Simulation summary

FeZnBaF₇ in P2₁/c | r²SCAN+U and HSE06 | static relative permittivity 10.2
sodalite-type Ga₃Li₄Si₃O₁₂Cl, at 300 K | DFT-r2SCAN | phonon frequency below which 50% of the heat is carried 51 cm^-1 | phonon frequency below which 90% of the heat is carried 90 cm^-1